{"compound": "α-cristobalite SiO2(101) in reconstructed form, with surface NH2, after adsorption of 1.2 HF per nm²", "system": "in-plane supercell area: 1.63 nm2", "method": "r²SCAN+rVV10", "remark": "from a provisional projection; the surface is metastable, as it has a lower form", "arithmetic mean of the F-Si ICOHP over added F atoms bonded to 1 Si [eV]": -8.85, "ICOBI_avg (F–Si) for added F with 1 F–Si bonds": 0.65}